bulk CuCl [F-43m], etch reaction CuCl(s) + Hacac(g) → Cu(acac)(g) + HCl(g)
functional: RPBE//r2SCAN+rVV10
remark: only r2SCAN+rVV10 has a lab check's verdict
energy of the overall reaction per atom removed: 1.68 eV

GaF3(01-12) (6-fold coordinated site), reaction Ga* + 3 F* + 3 C2H6(g) → Ga vacancy + Ga(C2H5)3(g) + 3 HF(g) at a top Ga atom (originally bonded to 6 F), simulation cell with a 2.01 nm² cross-section parallel to the surface
functional: HSE06-D3(BJ)//r2SCAN+rVV10
remark: r2SCAN+rVV10 missed its lab check on which materials etch
energy of the overall reaction per atom removed: 7.00 eV

β-phase ZrF4(100) with a single added ZrF4 unit, reaction Zr* + 4 F* + 3 CH3OH(g) → ZrF(OCH3)3(g) + 3 HF(g) at the added Zr atom (originally bonded to 6 F), simulation cell with a 1.54 nm² cross-section parallel to the surface
functional: r2SCAN+rVV10
remark: this method missed its lab check on which materials etch
energy of the overall reaction per atom removed: 3.39 eV

crystalline NiO [Fm-3m], etch reaction NiO(s) + 2 HCl(g) + TMEDA(g) → NiCl2(TMEDA)(g) + H2O(g) (TMEDA = tetramethylethylenediamine)
functional: r2SCAN+rVV10
energy of the overall reaction per atom removed: -1.39 eV